Formula & Symmetry & System & Theory & Largest local magnetic moment (spin contribution) [μ_B] \\
\hline
MgSnCoF6 & P312 & (11-20) surface, 10.6 Å film & HSE06 & 2.721 \\